Computed values

WCa2PN5 (Cc); DFT (r2SCAN); magnetic moment per atom 0.00 μ_B/atom
TiCl3 (R32); DFT-PBE; D_calc 2.66 g/cm^3; energy above the lowest-energy combination of other phases 67 meV per atom; energy of cohesion 4.00 eV atom⁻¹; vs observed: TiCl3 (hexagonal): density = 2.64 g/cm³ (298 K); TiCl3 (phase not stated): cohesive energy = 3.93 eV per atom (heats of formation)
AuRb2I (Fm-3m); DFT (r2SCAN); atomic volume 39.4 A^3/atom
tetragonal cesium lead tribromide; an optimally tuned hybrid (PBE-based); tuned fraction of short-range exact exchange 44.2 %; spread of the WF selected for tuning 1.99 Å²